Task: estimate the WC result for Ti$_3$Ru$_4$Pt (space group Pmmm, no. 47).
Answer: N(E) within ~0.2 eV of E$_F$ 0.649 states/eV per atom

Task: estimate the PBEsol result for TaMoN (space group P4/nmm).
Answer: N(E) within ~0.2 eV of E$_F$ 0.263 states/eV per atom

Q: What does r2SCAN+SOC give for AlBNSb (space group Pmm2, no. 25)?
A: The N(E) within ~0.2 eV of E$_F$ is 0.233 states/eV per atom and the mean Fermi velocity ⟨v$_F$⟩ is 7.436 10⁵ m/s.

Q: What does HISS give for Ti$_6$GaSi (space group Pm-3, no. 200)?
A: The N(E) within ~0.2 eV of E$_F$ is 1.028 states/eV per atom.

Task: estimate the HSE06 result for Pd2Si3 (space group P63/mmc) (-1.2% uniaxial strain along [0001]).
Answer: N(E) within ~0.2 eV of E$_F$ 0.222 states/eV per atom

Q: What does optB88-vdW give for Pd2AuGaSn (space group P3m1)?
A: The N(E) within ~0.2 eV of E$_F$ is 0.486 states/eV per atom.

Task: estimate the MS-PBEl result for GaAg3 (space group P-6m2).
Answer: N(E) within ~0.2 eV of E$_F$ 0.215 states/eV per atom

Task: estimate the LDA result for CaZn$_2$Ga$_4$ (space group I4/mmm, no. 139).
Answer: N(E) within ~0.2 eV of E$_F$ 0.286 states/eV per atom